Compound & Functional & Remark & Result \\
\hline
amorphous B-H-C (40 at.% H and 20 at.% C, balance B, ρ = 1.297 g/cm³) & r²SCAN+rVV10 & a learned potential made the glass & E 50.823 GPa; mean number of nearest neighbours 4.712; bond length (mean) 1.704 Å; ΔEf 0.043 eV per atom; pressure -1.085 GPa \\
amorphous Si₀.₅₁H₀.₄₉ (ρ = 1.983 g/cm³) & r²SCAN+rVV10 & a learned potential made the glass & E 65.608 GPa; mean number of nearest neighbours 3.996; bond length (mean) 2.316 Å; ΔEf 0.189 eV per atom; pressure 5.408 GPa \\
amorphous C₈₄O₇Si₉ (ρ = 2.307 g/cm³) & r²SCAN+rVV10 & a learned potential made the glass & E 234.895 GPa; mean number of nearest neighbours 3.085; bond length (mean) 1.524 Å; ΔEf 0.224 eV per atom; pressure -3.065 GPa \\
amorphous C₀.₄₁Si₀.₃H₀.₂N₀.₀₉ (ρ = 2.098 g/cm³) & r²SCAN+rVV10 & a learned potential made the glass & E 129.147 GPa; bond length (mean) 1.816 Å; ΔEf 0.085 eV per atom; pressure -2.619 GPa \\
amorphous B₀.₅₃C₀.₂₆H₀.₁₆Si₀.₀₅ (ρ = 2.004 g/cm³) & r²SCAN+rVV10 & a learned potential made the glass & E 185.045 GPa; mean number of nearest neighbours 4.600; bond length (mean) 1.737 Å; ΔEf 0.235 eV per atom; pressure -3.515 GPa \\
amorphous Si50N35H15 at 2.273 g/cm³ & r²SCAN+rVV10 & a learned potential made the glass & E 121.088 GPa; mean number of nearest neighbours 3.534; bond length (mean) 1.929 Å; ΔEf -0.533 eV per atom; pressure -3.444 GPa \\
amorphous C63Si17H13O7 at 2.606 g/cm³ & r²SCAN+rVV10 & a learned potential made the glass & E 236.106 GPa; mean number of nearest neighbours 3.408; bond length (mean) 1.641 Å; ΔEf 0.096 eV per atom; pressure 7.089 GPa \\
amorphous C83H11Si6 at 2.085 g/cm³ & r²SCAN+rVV10 & a learned potential made the glass & E 196.344 GPa; mean number of nearest neighbours 3.194; bond length (mean) 1.516 Å; ΔEf 0.463 eV per atom; pressure 0.956 GPa \\
amorphous C45Si26H22N7 at 2.226 g/cm³ & r²SCAN+rVV10 & a learned potential made the glass & E 151.777 GPa; mean number of nearest neighbours 3.599; bond length (mean) 1.776 Å; ΔEf 0.093 eV per atom; pressure -1.042 GPa \\
amorphous Si₀.₅₅H₀.₄₅ (ρ = 2.042 g/cm³) & r²SCAN+rVV10 & a learned potential made the glass & E 71.884 GPa; mean number of nearest neighbours 4.008; bond length (mean) 2.316 Å; ΔEf 0.200 eV per atom; pressure 5.511 GPa \\
amorphous Si₀.₆₁N₀.₃₉ (ρ = 2.618 g/cm³) & r²SCAN+rVV10 & a learned potential made the glass & E 173.087 GPa; mean number of nearest neighbours 3.593; bond length (mean) 1.974 Å; ΔEf -0.576 eV per atom; pressure -4.052 GPa \\
amorphous Si₀.₇₉H₀.₂₁ (ρ = 2.191 g/cm³) & r²SCAN+rVV10 & a learned potential made the glass & E 95.163 GPa; mean number of nearest neighbours 3.978; bond length (mean) 2.339 Å; ΔEf 0.228 eV per atom; pressure 2.364 GPa \\
amorphous Si₀.₄₃C₀.₃₆H₀.₂₁ (ρ = 2.448 g/cm³) & r²SCAN+rVV10 & a learned potential made the glass & E 184.625 GPa; bond length (mean) 1.926 Å; ΔEf 0.112 eV per atom; pressure -3.667 GPa \\
amorphous C66Si34 at 2.555 g/cm³ & r²SCAN+rVV10 & a learned potential made the glass & E 229.008 GPa; mean number of nearest neighbours 3.567; bond length (mean) 1.794 Å; ΔEf 0.460 eV per atom; pressure -3.067 GPa \\
amorphous B₅₅O₆Si₃₉ (ρ = 2.184 g/cm³) & r²SCAN+rVV10 & a learned potential made the glass & E 147.938 GPa; mean number of nearest neighbours 4.627; bond length (mean) 1.977 Å; ΔEf 0.097 eV per atom; pressure -4.886 GPa \\
amorphous Si₀.₅₆N₀.₄₄ (ρ = 2.637 g/cm³) & r²SCAN+rVV10 & a learned potential made the glass & E 185.927 GPa; bond length (mean) 1.910 Å; ΔEf -0.707 eV per atom; pressure -3.371 GPa \\
amorphous Si₀.₄₇B₀.₅₃ (ρ = 2.179 g/cm³) & r²SCAN+rVV10 & a learned potential made the glass & E 143.295 GPa; mean number of nearest neighbours 4.840; bond length (mean) 2.033 Å; ΔEf 0.316 eV per atom; pressure -5.498 GPa \\
amorphous Si40C35N25 at 2.346 g/cm³ & r²SCAN+rVV10 & a learned potential made the glass & E 168.272 GPa; mean number of nearest neighbours 3.397; bond length (mean) 1.805 Å; ΔEf -0.079 eV per atom; pressure -6.287 GPa \\
amorphous C₀.₃₉B₀.₃H₀.₂N₀.₁₁ (ρ = 2.471 g/cm³) & r²SCAN+rVV10 & a learned potential made the glass & E 318.630 GPa; mean number of nearest neighbours 3.749; bond length (mean) 1.563 Å; ΔEf 0.070 eV per atom; pressure 10.418 GPa \\
amorphous B66H34 at 1.306 g/cm³ & r²SCAN+rVV10 & a learned potential made the glass & E 55.569 GPa; mean number of nearest neighbours 6.069; bond length (mean) 1.793 Å; ΔEf 0.045 eV per atom; pressure -1.834 GPa \\
amorphous C62H21Si17 at 2.788 g/cm³ & r²SCAN+rVV10 & a learned potential made the glass & E 314.706 GPa; mean number of nearest neighbours 3.819; bond length (mean) 1.703 Å; ΔEf 0.414 eV per atom; pressure 15.359 GPa \\
amorphous Si₀.₂B₀.₆₁C₀.₁₄N₀.₀₅ (ρ = 2.102 g/cm³) & r²SCAN+rVV10 & a learned potential made the glass & E 175.536 GPa; mean number of nearest neighbours 4.500; bond length (mean) 1.829 Å; ΔEf 0.252 eV per atom; pressure -5.410 GPa \\
amorphous Si75C25 at 2.384 g/cm³ & r²SCAN+rVV10 & a learned potential made the glass & E 140.759 GPa; bond length (mean) 2.154 Å; ΔEf 0.274 eV per atom; pressure -4.550 GPa \\
amorphous Si₀.₈₅C₀.₁₅ (ρ = 2.412 g/cm³) & r²SCAN+rVV10 & a learned potential made the glass & E 135.076 GPa; bond length (mean) 2.238 Å; ΔEf 0.264 eV per atom; pressure -2.507 GPa \\